{"formula": "Au", "case": "(111) film, about 12 Å thick, with Ni for the outermost Au", "xc": "DFT-LDA", "near-Fermi-level density of states (DOS, window half-width ≈ 0.2 eV) [states/eV per atom]": 1.630, "spin polarization around the Fermi energy [%]": -74.44, "maximum local spin moment [μB]": 0.576}
{"formula": "Rh2GeSi(100) slab", "sg": "Pmn21", "case": "9.6 Å thick layer", "xc": "DFT (PBE)", "near-Fermi-level density of states (DOS, window half-width ≈ 0.2 eV) [states/eV per atom]": 0.492}
{"formula": "Pt", "sg": "Fm-3m", "case": "(001) surface, 9.9 Å film", "xc": "DFT (PBE)", "near-Fermi-level density of states (DOS, window half-width ≈ 0.2 eV) [states/eV per atom]": 1.789}
{"formula": "LiAg2Ge", "case": "(110) film, about 9 Å thick, with Pd for the outermost Ag", "xc": "DFT (PBE)", "near-Fermi-level density of states (DOS, window half-width ≈ 0.2 eV) [states/eV per atom]": 0.332}
{"formula": "Co2GaAl(110) slab", "sg": "P4/mmm", "case": "8.1 Å thick layer", "xc": "DFT-LDA", "near-Fermi-level density of states (DOS, window half-width ≈ 0.2 eV) [states/eV per atom]": 0.792}
{"formula": "Fe4Co", "sg": "C2/c", "xc": "r2SCAN meta-GGA", "near-Fermi-level density of states (DOS, window half-width ≈ 0.2 eV) [states/eV per atom]": 1.261}
{"formula": "IrPtSi2(010) slab", "sg": "P21/m", "case": "3.6 Å thick layer", "xc": "DFT (PBEsol)", "near-Fermi-level density of states (DOS, window half-width ≈ 0.2 eV) [states/eV per atom]": 0.502}
{"formula": "HfZrN2", "sg": "P4/mmm", "xc": "DFT (PBEsol)", "near-Fermi-level density of states (DOS, window half-width ≈ 0.2 eV) [states/eV per atom]": 0.310, "average Fermi velocity [10⁵ m/s]": 10.17}
{"formula": "InAlAsSb", "sg": "R3m", "case": "(11-20) surface, 7.8 Å film", "xc": "DFT (PBEsol)", "near-Fermi-level density of states (DOS, window half-width ≈ 0.2 eV) [states/eV per atom]": 0.275}
{"formula": "breithauptite (NiSb)", "case": "(10-10) facet, 3.4 Å thick layer", "xc": "DFT (PBE)", "near-Fermi-level density of states (DOS, window half-width ≈ 0.2 eV) [states/eV per atom]": 1.169}
{"formula": "TaSiAs(100) slab", "sg": "P4/nmm", "case": "5.3 Å thick layer", "xc": "DFT-LDA", "near-Fermi-level density of states (DOS, window half-width ≈ 0.2 eV) [states/eV per atom]": 0.883}
{"formula": "WC-type NbN(11-20) slab", "case": "4.4 Å thick layer", "xc": "PW91", "near-Fermi-level density of states (DOS, window half-width ≈ 0.2 eV) [states/eV per atom]": 0.906}
{"formula": "TiReSi", "case": "(10-10) slab, approximately 8 Å thick, indexed in the unit cell of the ordered structure", "xc": "r2SCAN+SOC", "near-Fermi-level density of states (DOS, window half-width ≈ 0.2 eV) [states/eV per atom]": 0.702}
{"formula": "MoCo2B4(001) slab", "sg": "Immm", "case": "18.5 Å thick layer", "xc": "DFT (PBEsol)", "near-Fermi-level density of states (DOS, window half-width ≈ 0.2 eV) [states/eV per atom]": 0.348}
{"formula": "marcasite NaO2(010) slab", "case": "13.9 Å thick layer", "xc": "r2SCAN meta-GGA", "near-Fermi-level density of states (DOS, window half-width ≈ 0.2 eV) [states/eV per atom]": 0.994}
{"formula": "CuAuSn(001) slab", "sg": "I4/mmm", "case": "12.8 Å thick layer", "xc": "DFT (PBEsol)", "remark": "doubtful: the k-mesh, or the interpolation on it, may be too coarse", "near-Fermi-level density of states (DOS, window half-width ≈ 0.2 eV) [states/eV per atom]": 0.411}
{"formula": "ThSb2", "case": "(100) slab, thickness t ≈ 9 Å", "xc": "r2SCAN meta-GGA", "near-Fermi-level density of states (DOS, window half-width ≈ 0.2 eV) [states/eV per atom]": 0.618}
{"formula": "MnP-type PtGe(001) slab", "case": "12.3 Å thick layer", "xc": "SCAN", "remark": "doubtful", "near-Fermi-level density of states (DOS, window half-width ≈ 0.2 eV) [states/eV per atom]": 0.327}
{"formula": "4H-Cu", "sg": "P63/mmc", "case": "(0001) surface, 14.5 Å film", "xc": "DFT (PBEsol)", "near-Fermi-level density of states (DOS, window half-width ≈ 0.2 eV) [states/eV per atom]": 0.333}
{"formula": "PdNiSi", "sg": "P-62m", "xc": "DFT (PBE)", "near-Fermi-level density of states (DOS, window half-width ≈ 0.2 eV) [states/eV per atom]": 0.246}
{"formula": "PdNiSi4(11-20) slab", "sg": "R-3m", "case": "5.9 Å thick layer", "xc": "rev-vdW-DF2", "near-Fermi-level density of states (DOS, window half-width ≈ 0.2 eV) [states/eV per atom]": 0.465}
{"formula": "Ti2SiGe(100) slab", "sg": "C2/m", "case": "4.4 Å thick layer", "xc": "WC", "near-Fermi-level density of states (DOS, window half-width ≈ 0.2 eV) [states/eV per atom]": 0.509}
{"formula": "MoReS4", "sg": "Cm", "case": "sheet, 1 layer", "xc": "r2SCAN+rVV10", "near-Fermi-level density of states (DOS, window half-width ≈ 0.2 eV) [states/eV per atom]": 0.482}
{"formula": "HfVSe4", "sg": "C2/m", "case": "two-dimensional crystal, 2-layer", "xc": "PBE+D3(BJ)", "near-Fermi-level density of states (DOS, window half-width ≈ 0.2 eV) [states/eV per atom]": 0.445, "spin polarization around the Fermi energy [%]": 75.60, "maximum local spin moment [μB]": 1.215}